compound; space group; method; formation energy per atom [eV per atom]; measured
lithium tantalum sulfide (LiTaS2); P21/m, No. 11; r²SCAN; -1.36; -
Tl5Te2I; I4/mcm, No. 140; r²SCAN; -0.48; formation enthalpy = -301.1 kJ/mol (298 K, EMF)